Simulation summary

GePt5Zn2 (Pbam, no. 55); r2SCAN meta-GGA; L* value 84; redness (a*) -1; CIELAB b* (+ yellow, − blue) 7; CIELAB chroma C* 7